Simulation summary

We ran HSE06 hybrid DFT on TaSrNO2 (I4cm, No. 108) and found that its calculated largest energy gap near the Fermi level is 2.817 eV and its calculated E_gap (HOMO-LUMO) is 2.817 eV. As measured, TaSrNO2 (I4/mcm) has a band gap of 2.1 eV.
When Rb2TeN2 (C2/c) is calculated with HSE06 hybrid DFT, the calculated largest energy gap near the Fermi level is 2.730 eV and the calculated E_gap (HOMO-LUMO) is 2.730 eV.
When a neutral tellurium vacancy defect (VTe) (next to 2 Ba and 3 La) in AuLaBaTe3 (P2_1/m, No. 11) (calculated in a cell of 24 atoms) is calculated with HSE06 hybrid DFT (remark: doubtful: the moment doesn't fit the electron count, so bands are partly filled on this k-mesh), the calculated largest energy gap near the Fermi level is 0.520 eV, the calculated E_gap (HOMO-LUMO) is 0.000 eV, the total magnetic moment per cell is 1.25 μ_B and the maximum atom-resolved spin moment is 0.106 μ_B.
We ran B1WC on LiAlO2 (I41/amd) and found that its calculated largest energy gap near the Fermi level is 7.848 eV and its calculated E_gap (HOMO-LUMO) is 7.848 eV.
We ran HSE06 hybrid DFT on a neutral oxygen vacancy defect (VO) in LaOH (F-43m, No. 216) (calculated in a cell of 24 atoms) and found that its calculated largest energy gap near the Fermi level is 3.296 eV and its calculated E_gap (HOMO-LUMO) is 0.121 eV.
We ran r2SCAN0 on a tantalum-for-copper substitution (TaCu) in 2H-copper aluminum oxide (doped with 12.5% tantalum) and found that its calculated largest energy gap near the Fermi level is 0.950 eV, its calculated E_gap (HOMO-LUMO) is 0.950 eV, its total magnetic moment per cell is 1.997 μ_B and its maximum atom-resolved spin moment is 1.128 μ_B.
We ran HSE06+D3(BJ) on a neutral Zr vacancy (site 1 of 3) in HfZr3S7Se (P3m1) (36-atom cell) and found that its calculated largest energy gap near the Fermi level is 1.222 eV and its calculated E_gap (HOMO-LUMO) is 1.222 eV.
We ran DD-RSH-CAM on a molybdenum-for-magnesium substitution (MoMg) in wurtzite-stannite Cu2MgSiS4 (1/4 substitution) and found that its calculated largest energy gap near the Fermi level is 1.929 eV, its calculated E_gap (HOMO-LUMO) is 1.929 eV, its total magnetic moment per cell is 2 μ_B and its maximum atom-resolved spin moment is 1.391 μ_B. Measurements on undoped Cu2MgSiS4 (orthorhombic, Pmn21) find a band gap of 3.2 eV.